SiH3Cl adsorbed on bare Mo(110), coverage 0.89 per nm², intact
functional: RPBE
remark: at best metastable, as a reacted form is lower in r2SCAN+rVV10
shortest adsorbate–surface Si–Mo distance: 2.52 Å